Simulation summary

Within ωB97M-V/SMD//B3LYP-D4, the second intermediate in the aqueous cleavage of the Si-O bond of Si(OH)F2-OH by H2F3⁻ (3 further explicit waters, etchant at 1 mol/L, associative path; at this point: adduct) is found to have a Si-O Wiberg bond order (bond to the leaving group) of 0.44, an intrinsic atomic orbital charge on the central Si of 2.03 e and an intrinsic atomic orbital charge on the leaving O of -0.73 e.
Within hybrid DFT (HSE06), an O vacancy with added H and F near the interface of Al2O3 on GaN(0001) (0.8 Å into the amorphous Al2O3 from interface 1, the Ga face, (0001), of GaN against Al2O3) (remark: one site in one model; shallow levels aren't counted) is found to have a stable charge with the Fermi level at the VBM of GaN of 2 e and a stable charge with the Fermi level at the CBM of GaN of 0.00 e.
Within hybrid DFT (HSE06), a regular Si-Si bond with added N near the SiO2/Si(001) interface (model 2) (at a depth of 1.9 Å in the Si from interface 1) (remark: one site in one model; not checked against measurements) is found to have a binding energy (positive if bound) relative to a free N atom (charge 0 before and after) of 5.72 eV.
Within PBEsol ΔSCF on r2SCAN+rVV10 geometries, a C atom (bonded to H, 2 C and Co; one of 2 alike) of intact adsorbed CoCp2 on bare Co(0001) (coverage 1.19 per nm²) (remark: not checked against measurements; partly dissociated, with a bond stretched by over 18%; at best metastable, as a reacted form is lower) is found to have a core-level C 1s binding-energy shift (relative to C bonded to 4 H in gaseous CH4, after adding the adsorbate-free surface's work function) of -1.60 eV.
Within r2SCAN ΔSCF, a phosphorus dopant on a silicon site next to an aluminum dopant on a silicon site in zircon-type ZrSiO4 (charge 0, atom: Al with 4 O at 1.72 to 1.73 Å, part of the defect) (remark: such values missed their lab check, which had only other elements) is found to have a core-level Al 2p binding-energy shift (relative to Al on Si's site at charge -1) of 0.26 eV, an initial-state part of the Al 2p shift (relative to Al on Si's site at charge -1) of 0.26 eV and a final-state (screening) part of the Al 2p shift (relative to Al on Si's site at charge -1) of 0.00 eV.
Within DFT (r2SCAN), an O atom (bonded to 2 In and 1 Ga; 3.88 Å from the defect) at interstitial H (charge -1; as H on metal; nearest metals Ga at 1.7 Å, Zn at 1.7 Å, Ga at 2.4 Å, In at 2.9 Å and In at 2.9 Å) in amorphous In-Ga-Zn oxide (In:Ga:Zn = 3:2:1) (remark: such values missed their lab check; a learned potential made the glass; usually not the lowest form at this charge; the sign means little, as η is near 1) is found to have a quadrupole coupling C_Q of ¹⁷O of 3.74 MHz and a field-gradient asymmetry η of 0.98.
Within PBE0-D3(BJ)/SMD//B3LYP-D4, the aqueous cleavage of the Si-O bond of SiF-O at a corner of the cube Si8O12, whose other corners bear H (a cluster model of SiO2) by HF2⁻ (3 additional explicit waters, etchant concentration 1 mol/L, associative mechanism, alternative to the lowest-energy path located) (remark: this method missed its lab check) is found to have a Gibbs energy barrier at 25 °C (largest rise from the reactants or any minimum reached first) of 60.5 kJ/mol.
A free-standing 5 nm thick (111) film of Au (Fm-3m) (21 atomic layers, 300 K, current along [10-1], by projection on atomic spheres) was studied in DFT (r2SCAN), where its share of the ballistic conductance (layer 19 from the top) equals 4.7 %, its share of the ballistic conductance (layer 20 from the top) equals 4.7 % and its share of the ballistic conductance (layer 21 from the top) equals 5.1 %.
Within r2SCAN-D4/SMD//B3LYP-D4, the H3PO4-facilitated reaction of water with SiF3-SiH3 (a silicon cluster model) that breaks the Si–Si bond in aqueous solution (3 additional explicit H₂O, etchant at 1 mol L⁻¹, associative reaction path) (remark: this method missed its lab check; the change with temperature is unreliable) is found to have a log10 of the Eyring rate per bond in s⁻¹ (80 °C, 1 mol/L of etchant) of -4.4 and a log10 of the Eyring rate per bond in s⁻¹ (160 °C, 1 mol/L of etchant) of -3.1.
Within HSE06-D3//r2SCAN+rVV10, dicobalt hexacarbonyl tert-butylacetylene adsorbed on bare β-Ga2O3(010) (coverage 0.73 per nm², intact) (remark: not checked against measurements; the surface is metastable, as it has a lower form) is found to have an adsorption energy (negative if bound) of -2.28 eV.
Within r2SCAN+rVV10, the band of the antisymmetric Mo-Cl stretch of Cl bonded to Hf and Mo (mixed with the skeletal bend at Mo bonded to four Cl and two O; one mode per cell) at the reacting site after the step MoCl5 → MoCl4* + Cl* on HfO2(-111) (monoclinic, clean surface) (cell area 1.3 nm²) (remark: the product may have lower forms) is found to have a mean length of the stretching bonds of 2.407 Å and a Cartesian force constant between the bond's two atoms (along the bond) of 5.8 eV/Å².
Within HISS, a platinum dopant on a zirconium site in monoclinic ZrO2 (P2_1/c) (total magnetic moment 1 μB for q = -3 and 0 μB for q = -4, metastable configuration at q = -4) (remark: one charge is never the lowest (negative U); it has rearranged away from the named sites; a lower electronic state was found; the host also self-traps holes; such barriers missed their lab check, and real ones can be far lower) is found to have a Marcus capture barrier (hole capture at charge -4) of 2.14 eV.
Within hybrid DFT (HSE06), a barium dopant on a germanium site in ordered GeSe0.75S0.25 (P-1) (at the 2i position of the ordered alloy, a site surrounded by 1 S and 2 Se atoms at 2.53 Å on average) is found to have a distance from the Ba atom to its nearest neighbour, S (charge 0) of 3.10 Å and a displacement of the Ba atom from the lattice site (charge 0) of 0.57 Å.
A C atom (bonded to 3 C, and to Rh of the surface) of intact adsorbed Ru(EtCp)2 on bare Rh(111) (coverage 1.01 per nm²) was studied in RPBE ΔSCF on r2SCAN+rVV10 geometries (remark: not checked against measurements; partly dissociated, with a bond stretched by over 18%), where its core-level C 1s binding-energy shift (relative to C bonded to 3 C and Ru in gaseous Ru(EtCp)2, after adding the adsorbate-free surface's work function) equals -0.57 eV.
Within ωB97M-V/SMD//B3LYP-D4, the reaction of the HF2⁻ anion with Si(GeH3)3–OH (model compound for SiGe) that cleaves the Si–O linkage in water (3 additional explicit H₂O, etchant at 1 mol L⁻¹, associative reaction path) (remark: this method missed its lab check) is found to have a Gibbs energy of the reactant complex relative to the separated reactants (25 °C) of 19.8 kJ/mol, a Gibbs energy of the first transition state relative to the separated reactants (Si-F forms and 2 H transfers, 25 °C) of 49.4 kJ/mol, a Gibbs energy of the intermediate relative to the separated reactants (adduct, 25 °C) of 37.8 kJ/mol and a Gibbs energy of the product complex relative to the separated reactants (25 °C) of 0.2 kJ/mol.
Within r2SCAN+rVV10, a C atom (in C3H8N; bonded to 3 H and N) of reacted Zr(NEtMe)4 (split into C9H24N3Zr (on Mo and O) and C3H8N (on Mo)) on Mo(110), with half a layer of O in threefold hollows (2×1) (coverage 0.55 per nm²) (remark: other products may be lower) is found to have a shortest bond length C-H of 1.09 Å, a longest bond length C-H of 1.11 Å, a bond length C-N of 1.46 Å and a height above the adsorbate-free surface's top heavy atom of 1.5 Å.